Calculated properties

MgY3N [Pm-3m] by GGA-PBEsol (remark: without LO-TO splitting) => highest phonon wavenumber at q = 0 (without LO–TO splitting) 348 1/cm
rhombohedral W2GaC [R3m], (0001) in-plane biaxial strain of +1.2% by PET-OMAD-S (machine-learned potential) (remark: without LO-TO splitting) => highest phonon wavenumber at q = 0 (without LO–TO splitting) 688 1/cm
rhombohedral LaY3O6 [R3] by GGA-PBEsol (remark: without LO-TO splitting) => highest phonon wavenumber at q = 0 (without LO–TO splitting) 580 1/cm
trigonal GaBP2 [P3m1] by PET-OMat-S (machine-learned potential) (remark: without LO-TO splitting) => highest phonon wavenumber at q = 0 (without LO–TO splitting) 716 1/cm
orthorhombic WRuAl2 [Amm2] by PET-OMat-S (machine-learned potential) (remark: without LO-TO splitting) => highest phonon wavenumber at q = 0 (without LO–TO splitting) 393 1/cm
orthorhombic GeSi5C2 [Pmm2], +1.2% [100] uniaxial strain by HISS (remark: without LO-TO splitting) => highest phonon wavenumber at q = 0 (without LO–TO splitting) 720 1/cm
CrFeCoSi [F-43m] by r²SCAN (remark: doubtful; without LO-TO splitting) => highest phonon wavenumber at q = 0 (without LO–TO splitting) 335 1/cm
A15 Ti3Pt, (111) in-plane biaxial strain of +1% by GGA-PBEsol (remark: without LO-TO splitting) => highest phonon wavenumber at q = 0 (without LO–TO splitting) 309 1/cm
rhombohedral Bi4SeTe5 [R-3m], +1.6% [1-100] uniaxial strain by DFT-LDA (remark: without LO-TO splitting) => highest phonon wavenumber at q = 0 (without LO–TO splitting) 148 1/cm
hexagonal Ti3SiN2 [P63/mmc] by GGA-PBEsol (remark: without LO-TO splitting) => highest phonon wavenumber at q = 0 (without LO–TO splitting) 603 1/cm
monoclinic Ba2CaNbO6 [C2/m], -3% [100] uniaxial strain by GGA-PBEsol (remark: without LO-TO splitting) => highest phonon wavenumber at q = 0 (without LO–TO splitting) 743 1/cm
cubic TaMnCoAl [F-43m], P = 1.5 GPa by r²SCAN (remark: without LO-TO splitting) => highest phonon wavenumber at q = 0 (without LO–TO splitting) 347 1/cm
orthorhombic TiTaAl4 [Amm2] by SevenNet-l3i5 (machine-learned potential) (remark: without LO-TO splitting) => highest phonon wavenumber at q = 0 (without LO–TO splitting) 350 1/cm
trigonal Ba2H3Cl [P-3m1] by SevenNet-0 (machine-learned potential) (remark: without LO-TO splitting) => highest phonon wavenumber at q = 0 (without LO–TO splitting) 885 1/cm
Cu2HgGeSe2Te2 [Fmm2], +1.6% biaxial strain in the (010) plane, other dimensions held by PET-OMAD-S (machine-learned potential) (remark: without LO-TO splitting) => highest phonon wavenumber at q = 0 (without LO–TO splitting) 222 1/cm
tetragonal CdZnSnSe4 [I-4] by MACE-MPA-0 (machine-learned potential) (remark: without LO-TO splitting) => highest phonon wavenumber at q = 0 (without LO–TO splitting) 211 1/cm
trigonal silver fulminate (AgNCO) [R-3], P = 12 GPa by r2SCAN+D3(BJ)-ATM (remark: without LO-TO splitting) => highest phonon wavenumber at q = 0 (without LO–TO splitting) 2240 1/cm
trigonal YHf2N3 [P-3m1], +2% uniaxial deformation along [0001], cell otherwise fixed by HSE (remark: without LO-TO splitting) => highest phonon wavenumber at q = 0 (without LO–TO splitting) 511 1/cm
orthorhombic CdPtSn2O6 [Cmmm], -0.75% [001] uniaxial strain by r²SCAN (remark: without LO-TO splitting) => highest phonon wavenumber at q = 0 (without LO–TO splitting) 728 1/cm
orthorhombic Lu2Co2Al [Immm] by SevenNet-l3i5 (machine-learned potential) (remark: without LO-TO splitting) => highest phonon wavenumber at q = 0 (without LO–TO splitting) 322 1/cm
orthorhombic Y2Ni2Cu [Immm] by HSE (remark: without LO-TO splitting) => highest phonon wavenumber at q = 0 (without LO–TO splitting) 200 1/cm
orthorhombic In4AsSb3 [Pmm2] by GGA-PBEsol (remark: without LO-TO splitting) => highest phonon wavenumber at q = 0 (without LO–TO splitting) 202 1/cm
ZnZrRuRh [F-43m] by HSE (remark: without LO-TO splitting) => highest phonon wavenumber at q = 0 (without LO–TO splitting) 196 1/cm
orthorhombic LaO2 [Immm] by r²SCAN (remark: without LO-TO splitting) => highest phonon wavenumber at q = 0 (without LO–TO splitting) 872 1/cm